Calculated properties

Q: What does r²SCAN+rVV10 give for Nd5Bi3 [P63/mcm]?
A: The formation energy from the elements is -0.97 eV/atom.

Task: estimate the r2SCAN result for VMoN₂ [P6̄m2, hexagonal].
Answer: formation energy from the elements -0.90 eV/atom

Q: What does r²SCAN+U give for VF₂ [Pnma, orthorhombic]?
A: The formation energy from the elements is -2.94 eV/atom.

Q: What does r²SCAN+U give for CoO(OH) [Pnma, orthorhombic]?
A: The formation energy from the elements is -1.17 eV/atom.

Q: What does r2SCAN give for Na2LiTaNb2O6 [P63/mmc]?
A: The formation energy from the elements is -2.50 eV/atom.

Task: estimate the r²SCAN+U result for BiFeO3 [Cc].
Answer: formation energy from the elements -1.53 eV/atom

Q: What does r2SCAN give for Ba₂AgInP₂H₂ [Pmna, orthorhombic]?
A: The formation energy from the elements is -0.69 eV/atom.

Experimentally, NaBO2 (R-3c) has a formation enthalpy of -977 kJ/mol (298 K).
Q: What does r2SCAN give for NaBO₂ [P6₃/m, hexagonal]?
A: The formation energy from the elements is -2.37 eV/atom.

Q: What does r2SCAN give for SrNiAl₄Si₂ [R3̄m, rhombohedral]?
A: The formation energy from the elements is -0.39 eV/atom.

Task: estimate the r2SCAN result for ReMnB₂ [Pmc2₁, orthorhombic].
Answer: formation energy from the elements -0.38 eV/atom

Q: What does r2SCAN give for Fe₃CoNi₄ [P4/mmm, tetragonal]?
A: The formation energy from the elements is -0.10 eV/atom.

Experimentally, MnSe (Fm-3m) has a formation enthalpy of -171.5 kJ/mol (α, 298.15 K).
Q: What does r²SCAN+U give for α-MnSe [Fm-3m]?
A: The formation energy from the elements is -0.92 eV/atom.

Q: What does r2SCAN give for Be₃CoSe₄ [P4̄3m, cubic]?
A: The formation energy from the elements is -0.75 eV/atom.

Task: estimate the r²SCAN+rVV10 result for YRu₃B₂ [P6/mmm, hexagonal].
Answer: formation energy from the elements -0.50 eV/atom

Task: estimate the rev-vdW-DF2 result for HfOSe [P2₁3, cubic].
Answer: formation energy from the elements -2.47 eV/atom

Task: estimate the r²SCANh result for Lu₂GeO₅ [Pnnm, orthorhombic].
Answer: formation energy from the elements -3.10 eV/atom